Simulation summary

AgCuZnSiTe4 (I-4) by HSE03+SOC (remark: without LO-TO splitting) => top zone-centre optical mode 351 1/cm
Ni<sub>4</sub>TaHfSi<sub>4</sub> (Cmmm, No. 65), under 5 GPa pressure by PBEsol+DMFT => calculated band gap E<sub>g</sub> 0.00 eV
RuLuLiH<sub>6</sub> (F-43m, No. 216) by r²SCAN (remark: without LO-TO splitting) => top zone-centre optical mode 1957 1/cm
Mg2ZnO3 (I4/mmm), -1.6% uniaxial strain along [001] by TM => strain energy 2.061 meV per atom, uniaxial stress σ (positive in tension) -4.282 GPa